## amorphous SiO₂ with 4.1 OH/nm², band of the O-H stretch of weakly hydrogen-bonded OH bonded to Hf and Si (one mode per cell) at the reacting site before the step O-H* + (O)2HfCl2* → (O)3HfCl* + HCl (earlier: HfCl4 binds at O-H and loses Cl as HCl, then the grafted group loses Cl as HCl to another O-H), cell area 1.5 nm²
r2SCAN+rVV10 results
remark: one small patch, and a learned potential made the glass
⟨d⟩ of the stretching bonds: 0.971 Å
axial component of the bond's Cartesian interatomic force constant: 45.1 eV/Å²
H···Cl hydrogen bond distance: 2.37 Å